DFT results

[RPBE//r2SCAN+rVV10] clean Si(001)-(2×1), reaction AsH3(g) → AsH2* + H* (dissociative adsorption; AsH2 goes to the Ga atom and H to the Si atom) at the two atoms of one dimer (bare Si and bare Ga), lateral cell area of 2.36 nm² (remark: r2SCAN+rVV10 missed its lab check on barriers; a lower path may exist; the adsorbed state is at another site): activation barrier relative to the adsorbed state = 0.82 eV
[r2SCAN meta-GGA] beta-Si3N4, Pt interstitial defect (Pt(i)), net spin moment: 0 μB for charge 0, 1 μB for charge -1 (remark: one charge is never the lowest (negative U); such values missed their lab check): relaxation energy in charge state 0, from the equilibrium geometry of charge state -1 = 1.01 eV, dimensionless Huang–Rhys coupling constant S for the defect relaxing in charge state 0 from its charge -1 geometry = 18, ħΩ (charge 0, 0/-1 configuration coordinate) = 48 meV, relaxation energy in charge state -1, from the equilibrium geometry of charge state 0 = 1.06 eV, dimensionless Huang–Rhys coupling constant S for the defect relaxing in charge state -1 from its charge 0 geometry = 19, ħΩ (charge -1, 0/-1 configuration coordinate) = 49 meV
[rev-vdW-DF2] surface reaction NH2(ads) + O(ads) → NH(ads) + OH(ads) on Mo(111): N-H bond length in the transition state (breaking bond) = 1.37 angstrom, transition-state H–O distance for the bond being formed = 1.22 angstrom, ν‡ (magnitude of the imaginary frequency, fixed slab) = 1381 cm^-1, Bader charge on the adsorbate in the transition state (net) = -1.60 e, zero-point energy correction to the forward activation energy = -0.15 eV
[TASK on r2SCAN+rVV10 geometries] MFM capacitor at V = 0 (film: Pca21 Hf0.5Zr0.5O2 (001), both electrodes: Mo (110)), 8 cation planes thick, ordered alloy, bcc Mo strained to fit the film, abrupt single-domain model, polarization counted from cubic fluorite, with 1/2 H added for each outermost cation at its top interface, at the bottom electrode (remark: the same calculation in r2SCAN+rVV10 missed its lab check; includes any change in the interface's bonding): ΔΦB for electrons (P away from electrode − P toward electrode) = 0.30 eV
[PBEsol + Boltzmann transport with a constant mean free path] IrGa2 [#63], DFT-r2SCAN optimised structure, a0 < c0 < b0 (remark: the same calculation in r2SCAN missed its lab check; the mean Hall coefficient's sign depends on the scattering that is assumed; so anisotropic that a polycrystal's value can lie far from the mean): ordinary Hall coefficient for B ∥ a and ωcτ ≪ 1 at 295 K (RH < 0 for electrons) = -4.93 ×10⁻¹⁰ m³/C, 295 K ordinary Hall coeff. (low field, B along b, − for electrons, + for holes) = 2.66 ×10⁻¹⁰ m³/C, low-field ordinary Hall coefficient RH at 295 K for B ∥ c = 2.40 ×10⁻¹⁰ m³/C, orientationally averaged weak-field ordinary Hall coefficient at 295 K = 0.044 ×10⁻¹⁰ m³/C
[r2SCAN on HSE06 geometries] quartz (SiO2) [#154], B-B pair (B(Si)–B(Si)), charge -1, spin 1/2, about C1 symmetry, nucleus: O with 2 B at 1.59 to 1.61 Å, with the most spin: ¹⁷O CQ = -12.3 MHz, spin-up minus spin-down electron count in the atom's Voronoi cell = 0.836 electrons
[ωB97X-D3(BJ)] gaseous IrMeCl3, name: trichloro(methyl)iridium: zero-point energy correction = 1.108 eV, lowest harmonic vibrational frequency = 70 cm^-1, highest harmonic frequency = 3199 cm^-1
[r2SCAN meta-GGA] In2O3 (amorphous), O atom (bonded to 4 In; 3.01 Å from the defect) at interstitial H (charge +1; as a hydroxyl; nearest metals In at 2.5 Å, In at 2.6 Å, In at 2.7 Å, In at 2.8 Å and In at 3.0 Å) (remark: not checked against measurements; a learned potential made the glass; without the cell's charged background, about 0.2 eV higher per unit of positive charge; with the core hole its sign may differ): initial-state O 1s core-level binding energy shift relative to the O average in the defect-free film = -0.01 eV, initial-state ΔBE(O 1s) vs. the same atom without the defect = -0.22 eV
[HSE06 on r2SCAN+rVV10 geometries] (21-30)-oriented 180° domain wall in AlN with the wurtzite structure, IDB*-type boundary kinked every 2½ cells, advancing by displacement of its kinks (remark: not checked against measurements; small changes of the gap are unreliable): calculated band gap (of a single domain, on the supercell's k-mesh) = 5.63 eV, calculated band gap (with the walls, on the supercell's k-mesh) = 5.51 eV, valence-band offset relative to a single domain = 0.10 eV, conduction band edge relative to a single domain's = -0.02 eV
[harmonic transition-state theory on r2SCAN+rVV10//rev-vdW-DF2] the reaction Ni(EtCp)* → Ni(cyclo[C(CHCH3)CHCHCHCH])* + H* on Ni-terminated δ-Ni2Si(100) (axes b < a < c) (remark: the same calculation in rev-vdW-DF2 missed its lab check on barriers; the barrier may be too low, as DFT didn't follow the whole path): log₁₀ of the forward rate constant kf (s⁻¹) at 200 °C = 10.7, log₁₀ of the forward rate constant kf (s⁻¹) at 300 °C = 11.1, log₁₀ of the forward rate constant kf (s⁻¹) at 400 °C = 11.4, common logarithm of the rate constant of the back reaction in s⁻¹ per site, at 300 °C and unit coverages = 8.7
[HSE06 + Boltzmann transport with a constant mean free path] Ti2CS [#194], r²SCAN geometry (remark: the same calculation in r2SCAN missed its lab check): ordinary Hall coefficient for B ∥ a and ωcτ ≪ 1 at 295 K (RH < 0 for electrons) = -22.9 ×10⁻¹⁰ m³/C, low-field ordinary Hall coefficient RH at 295 K for B ∥ c = -7.42 ×10⁻¹⁰ m³/C, orientationally averaged weak-field ordinary Hall coefficient at 295 K = -17.8 ×10⁻¹⁰ m³/C
[LAK on r2SCAN geometries] InGaZnO4 (amorphous), In atom (bonded to 6 O at 2.07 to 2.42 Å), melt-quench model no. 1, without defects (remark: such values missed their lab check, which had only other elements; a learned potential made the glass): C_Q (e²qQ/h) of ¹¹⁵In = 118 MHz
[DFT (PBEsol)] rutile TiO2/ZrO2 (001) superlattice, fully relaxed C2/c cell, repeat of 2 + 1 cation layers (remark: not checked against measurements; the rutile cell can't hold a distortion that may lower it): calculated band gap = 2.23 eV
[HSE06 on r2SCAN geometries] a-In–Ga–Zn–O with cation ratio In:Ga:Zn = 1:1:4, Zn atom (bonded to 5 O at 1.96 to 2.44 Å), melt-quench model no. 2, without defects (remark: such values missed their lab check; a learned potential made the glass): ⁶⁷Zn quadrupolar coupling constant C_Q = 25.5 MHz
[PBEsol (partly with r2SCAN force constants) + T-matrix and Boltzmann transport] beta-Ga2O3 [#12], Si-on-Ga substitution (Si(Ga)), tetrahedral Ga site, q = +1, free-carrier scattering neglected, defect concentration 1 × 10²⁰ cm⁻³, lattice parameters b < c < a (remark: the same calculation in r2SCAN missed its lab check on dopants that give free carriers; the defect's scattering is probably a little low): κL along a at room temperature = 11.7 W m-1 K-1, lattice thermal conductivity along the b axis at room temperature = 18.8 W m-1 K-1, lattice thermal conductivity perpendicular to the ab plane at room temperature = 15.3 W m-1 K-1
[RPBE//r2SCAN+rVV10] InP (110) surface, no adsorbates, etch step *InF + F2(g) → *InF-F + F (on 1 P) (F2 splitting its F-F bond; once the site has reacted with 1 F2), A = 1.47 nm² per surface cell (remark: not checked against measurements; a barrierless path may exist; a higher saddle may lie on the way; a lower path may exist; the saddle covers only a later part of the step): reaction barrier with respect to the path's starting point = 0.19 eV, transition state energy with respect to the separated reactants = -5.16 eV
[rev-vdW-DF2] CH3O adsorbed on the (110) facet of tetragonal-phase MoSi2 terminated by molybdenum and silicon (remark: this method missed its lab check): formation energy relative to CH4(g), H2O(g) and H2(g) = 0.19 eV
[PBE0-D3(BJ)//ωB97X-D3(BJ)] gas-phase dissociative electron attachment e⁻ + TeMe(vinyl) → TeMe + C2H3⁻ (remark: not checked against measurements): thermodynamic threshold energy at 0 K = 2.10 eV
[rev-vdW-DF2] GaEt3 adsorbed on bare Ir(111), coverage 0.98 per nm², reacted: split into GaC2H5 (on Ir) and 2 × C2H5 (on Ir), 2 Ga-C bonds opened: min. d(Ga–Ir), adsorbate Ga to surface Ir = 2.50 angstrom
[HSE06 ΔSCF on r2SCAN geometries] tetragonal rutile SnO2, N-Ta pair (N(O)–Ta(Sn)), charge 0, atom: Ta with 1 N at 1.89 Å and 5 O at 2.01 to 2.15 Å, part of the defect (remark: such values missed their lab check, which had only other elements; the frozen core may make Ta's shifts 10 to 20% too large): Ta 4f XPS chemical shift vs. Ta on the Sn site (q = +1) = -1.33 eV
[r2SCAN+rVV10] polar orthorhombic (Pca21) ZrO2 with Si on 3.12% of the cation sites, stress-free, Zr31SiO64 SQS supercell, one configuration: V/N_cation = 33.81 Å3, average anion off-centering along the polar direction, relative to the fluorite sites = 0.256 angstrom
[scalar-relativistic PBE0] Cr–Sn pair (neutral atoms, isolated), most stable electronic state found, E = 0 for the dissociated atoms (remark: not checked against measurements): E_int at R = 0.7 Å = 604.0 eV, E_int at R = 0.8 Å = 369.7 eV, E_int at R = 0.9 Å = 239.5 eV, E_int at R = 1 Å = 159.7 eV, E_int at R = 1.1 Å = 106.5 eV, E_int at R = 1.2 Å = 70.91 eV
[r2SCAN+rVV10] adsorbed O3 on the Si0.5Ge0.5(100)-2×1 surface with singly Cl-terminated dimers (one Cl per dimer atom), coverage 0.82 per nm², reacted: split into 2 × O (on Si) and O (on Ge and Si), 2 O-O bonds opened (remark: not checked against measurements; one random arrangement of the alloy; other products may be lower): reactive adsorption energy relative to the gas-phase molecule (negative = exothermic) = -12.45 eV
[r2SCAN+rVV10] slab model of the orthorhombic Pbcn Hf0.5Zr0.5O2 (101) surface (free-standing, 5 cation layers), Miller indices referred to a 4.9 × 5.7 × 5.2 Å cell, alternating Hf and Zr planes, clean surface (remark: this method missed its lab check; it may have no barrier to the lower form; only metastable): interlayer relaxation between cation layers 1 and 2 relative to the bulk (numbered from the surface with the higher vacuum level) = -29.4 %, interlayer relaxation between cation layers 2 and 3 relative to the bulk (numbered from the surface with the higher vacuum level) = 13.2 %, interlayer relaxation between cation layers 3 and 4 relative to the bulk (numbered from the surface with the higher vacuum level) = 3.2 %, interlayer relaxation between cation layers 4 and 5 relative to the bulk (numbered from the surface with the higher vacuum level) = -13.4 %
[r2SCAN meta-GGA] a-In–Ga–Zn–O with cation ratio In:Ga:Zn = 10:1:1, In atom (bonded to 6 O; 3.91 Å from the defect) at an O vacancy holding one H (charge -1; as H on metal; the missing O was bonded to 4 In; nearest metals In at 1.7 Å, In at 1.9 Å, In at 2.2 Å, In at 3.1 Å and In at 3.7 Å) (remark: not checked against measurements; a learned potential made the glass; it may ionize in a larger cell; metals trap two of the electrons, and in HSE06 such forms are almost never as stable as charge +1; without the cell's charged background, about 0.2 eV higher per unit of positive charge; with the core hole its sign may differ): initial-state In 1s core-level binding energy shift relative to the In average in the defect-free film = 0.04 eV, initial-state ΔBE(In 1s) vs. the same atom without the defect = 0.01 eV
[ωB97M-V//ωB97X-D3(BJ)] gas-phase dissociation SnMe3(NSi2H6)⁺ → SnMe2(NSi2H6) + CH3⁺ (remark: not checked against measurements): E_diss at 0 K = 4.39 eV
[DD-PBE0 on HSE06 geometries] ferroelectric orthorhombic HfO2, O interstitial (O(i)), charge +1, spin 1/2, about C1 symmetry, nucleus: O with 3 Hf at 2.06 to 2.15 Å, 2.55 Å from the atom with the most spin (remark: this charge is never the stable one; the electron may be partly the host's own): ¹⁷O isotropic hyperfine coupling constant = -8.17 MHz, ¹⁷O dipolar hyperfine coupling T (A∥ = a_iso + 2T) = -6.54 MHz, ¹⁷O CQ = 2.45 MHz, spin-up minus spin-down electron count in the atom's Voronoi cell = 0.037 electrons
[ωB97M-V//ωB97X-D3(BJ)] gaseous Ru(allyl)2⁺, cation of: bis(allyl)ruthenium: multiplicity of the electronic ground state = 2
[B2GP-PLYP-D3(BJ)//ωB97X-D3(BJ)] dissociative ionization of gas-phase CH2FCl by electron impact to give CHFCl⁺ + H + 2e⁻ (remark: this method's mean absolute error is over its lab check's limit): thermodynamic threshold energy at 0 K = 12.52 eV
[PBE0-D3(BJ)//ωB97X-D3(BJ)] the gas-phase dissociative ionization e⁻ + CI → C + I⁺ + 2 e⁻ (remark: not checked against measurements): thermodynamic threshold energy at 0 K = 13.23 eV
[B2GP-PLYP-D3(BJ)//ωB97X-D3(BJ)] gas-phase dissociation (SiMe2OMe)2O → (CH3)2SiOSi(CH3)2OCH3 + OCH3, parent molecule: 1,3-dimethoxytetramethyldisiloxane (remark: not checked against measurements): bond dissociation energy at 0 K = 5.21 eV
[ωB97M-V//ωB97X-D3(BJ)] the gas-phase dissociation WO2H2⁻ → WO2H + H⁻ (remark: not checked against measurements): E_diss at 0 K = 4.77 eV